Mn2Pd3Ag3 (I4mm) by DFT-PBE => calculated band gap 0.00 eV